First-principles data

| compound | space group | system | theory | energy relative to the ordered P31m structure [meV atom⁻¹] |
|---|---|---|---|---|
| Ga2AlCu3Te6 | Cm, No. 8 | Cm ordered phase, 53% dissimilar pairs | r²SCAN | -49.06 |